Computed values

silicon carbide (SiC) (P63mc, #186), substitutional Si on the C site at the C-core 90° Shockley partial in the basal plane, 4H polytype, Burgers vector 1/3⟨1-100⟩, line along ⟨11-20⟩, glide plane (0001), core structure: glide set, with the single-period reconstruction, one defect per 12.3 Å of line
functional: DFT (r2SCAN)
nearest-neighbour distance of Si in the bulk, charge state 0: 2.15 Å
Löwdin charge of Si in the bulk, charge state 0: -0.21 e
relaxation volume Ω_rel in the bulk for charge state 0: 15.7 Å3